With r²SCAN+rVV10, we obtain for a single In adatom on free-standing pristine monolayer 1H-WSe2 under 6% biaxial tensile strain (transition-state structure for through-plane migration across the sheet) an E_def of the sheet of 3.57 eV.

Calculations on one Ta atom on free-standing monolayer h-BN with a single B vacancy, at 2% biaxial tension (at the transition state for passing through) with r²SCAN+rVV10 yield an E_def of the sheet of 1.13 eV.

With r²SCAN+rVV10, we obtain for Nb adatom on a free-standing 1T-PtSe2 monolayer with a nearest-neighbour Se divacancy across the layer, one vacancy in the top and one in the bottom face (transition-state structure for through-plane migration across the sheet) an E_def of the sheet of 1.93 eV.